Simulation summary

The reaction Al* + 3 F* + 3 H2(g) → Al vacancy + AlH3(g) + 3 HF(g) at a top Al atom (originally bonded to 5 F) on α-AlF3(01-12), five-coordinated site (1.92 nm² cell) was studied in r²SCAN+rVV10 (remark: this method missed its lab check on which materials etch), where its overall ΔE per removed atom equals 11.04 eV. The reaction Fe* + 2 Cl* + 2 Hacac(g) → Fe vacancy + Fe(acac)2(g) + 2 HCl(g) at a top Fe atom (originally bonded to 5 Cl) on FeCl2(10-14) slab (1.50 nm² cell) was studied in rev-vdW-DF2//r²SCAN+rVV10 (remark: r2SCAN+rVV10 missed its lab check on which materials etch; includes a rearrangement of the surface; its electronic state is in doubt; the vacancy's form may be peculiar to r2SCAN+rVV10), where its overall ΔE per removed atom equals 1.06 eV.